First-principles data

Task: estimate the r2SCAN+U result for CaMn2O9P2 in Pnma.
Answer: number of 3d electrons per manganese atom in filled states 4.9, occupied Mn 3d band centre relative to the VBM -3.96 eV, number of 3p electrons per phosphorus atom in filled states 1.0, occupied P 3p band centre relative to the VBM -6.30 eV, number of 2p electrons per oxygen atom in filled states 5.1 and occupied O 2p band centre relative to the VBM -4.01 eV

Q: What does r2SCAN meta-GGA give for CuPtCa in Imma?
A: The number of 5d electrons per platinum atom in filled states is 9.3, the DOS-weighted average of E − E_F over occupied Pt 5d states is -3.36 eV, the number of 3d electrons per copper atom in filled states is 9.8 and the DOS-weighted average of E − E_F over occupied Cu 3d states is -3.00 eV.

Q: What does r2SCAN+rVV10 give for BaAg6Te4 in Cm?
A: The number of 5p electrons per tellurium atom in filled states is 4.9 and the occupied Te 5p band centre relative to the VBM is -2.76 eV.

Q: What does r2SCAN+rVV10 give for Bi2La4SbAs in P2/m?
A: The number of 5d electrons per lanthanum atom in filled states is 1.9, the number of 4f electrons per lanthanum atom in filled states is 0.2, the DOS-weighted average of E − E_F over occupied La 4f states is -1.19 eV, the number of 6s electrons per bismuth atom in filled states is 1.6, the DOS-weighted average of E − E_F over occupied Bi 6s states is -10.10 eV and the number of 6p electrons per bismuth atom in filled states is 3.7.

Q: What does r2SCAN meta-GGA give for Sc3CoGe2 in Pnma?
A: The number of 3d electrons per scandium atom in filled states is 1.8, the DOS-weighted average of E − E_F over occupied Sc 3d states is -1.89 eV, the number of 3d electrons per cobalt atom in filled states is 7.9, the DOS-weighted average of E − E_F over occupied Co 3d states is -1.93 eV, the number of 4s electrons per germanium atom in filled states is 1.4 and the DOS-weighted average of E − E_F over occupied Ge 4s states is -8.87 eV.

Task: estimate the r2SCAN meta-GGA result for Na2BSO4F3 in P-1.
Answer: number of 2p electrons per boron atom in filled states 0.9, occupied B 2p band centre relative to the VBM -6.34 eV, number of 3p electrons per sulfur atom in filled states 1.3, occupied S 3p band centre relative to the VBM -5.89 eV, number of 2p electrons per oxygen atom in filled states 4.9 and occupied O 2p band centre relative to the VBM -2.65 eV

Q: What does r2SCAN meta-GGA give for AuPd6Cr in P4/mmm?
A: The number of 3d electrons per chromium atom in filled states is 4.8, the DOS-weighted average of E − E_F over occupied Cr 3d states is -1.85 eV, the number of 4d electrons per palladium atom in filled states is 9.3, the DOS-weighted average of E − E_F over occupied Pd 4d states is -2.55 eV, the number of 5d electrons per gold atom in filled states is 9.7 and the DOS-weighted average of E − E_F over occupied Au 5d states is -4.03 eV.

Task: estimate the r2SCAN meta-GGA result for Zn4Cu8Ca in I4/mmm.
Answer: number of 3d electrons per copper atom in filled states 9.8, DOS-weighted average of E − E_F over occupied Cu 3d states -3.08 eV, number of 3d electrons per zinc atom in filled states 10 and DOS-weighted average of E − E_F over occupied Zn 3d states -7.72 eV